DFT results

Crystal & Symmetry & Theory & Result \\
\hline
indium bismuth telluride InBiTe$_2$ & Cm & MACE-MPA-0 (machine-learned potential) & elastic constant C44 12.25 GPa; Poisson's ratio (Hill average) 0.296; longitudinal speed of sound in a polycrystal 2.496 km/s; transverse speed of sound in a polycrystal 1.343 km/s; elastic Debye temperature 135.5 K \\
intermetallic Sc$_5$AuAl$_4$ & P4/mmm & PET-OMAD-S (machine-learned potential) & elastic constant C44 80.04 GPa; Poisson's ratio (Hill average) 0.280; longitudinal speed of sound in a polycrystal 5.347 km/s; transverse speed of sound in a polycrystal 2.954 km/s; elastic Debye temperature 368.9 K \\
KAg3ZrSe4 & P-43m & DFT (PBEsol) & elastic constant C44 0.49 GPa; Poisson's ratio (Hill average) 0.453 \\
Ra$_2$ScSbO$_6$ & Fm-3m & DFT (PBEsol) & elastic constant C44 100.9 GPa; Poisson's ratio (Hill average) 0.238 \\
SrBeSbH & P3m1 & PET-OMat-S (machine-learned potential) & elastic constant C44 36.61 GPa; Poisson's ratio (Hill average) 0.203; longitudinal speed of sound in a polycrystal 4.567 km/s; transverse speed of sound in a polycrystal 2.787 km/s; elastic Debye temperature 342.0 K \\
intermetallic Rb$_5$CuBi$_2$ & R-3m & HSE06 hybrid DFT & elastic constant C44 1.53 GPa; Poisson's ratio (Hill average) 0.357; longitudinal speed of sound in a polycrystal 2.101 km/s; transverse speed of sound in a polycrystal 0.989 km/s; elastic Debye temperature 94.97 K \\
magnesium mercury zinc telluride Mg$_2$HgZnTe$_4$ & P3m1 & PET-MAD-S 1.6 (machine-learned potential) & elastic constant C44 9.33 GPa; Poisson's ratio (Hill average) 0.357; longitudinal speed of sound in a polycrystal 3.216 km/s; transverse speed of sound in a polycrystal 1.518 km/s; elastic Debye temperature 158.7 K \\
Na$_3$Ba$_3$SbBi$_2$ & P-62m & MACE-MPA-0 (machine-learned potential) & elastic constant C44 15.69 GPa; Poisson's ratio (Hill average) 0.254; longitudinal speed of sound in a polycrystal 2.855 km/s; transverse speed of sound in a polycrystal 1.639 km/s; elastic Debye temperature 162.3 K \\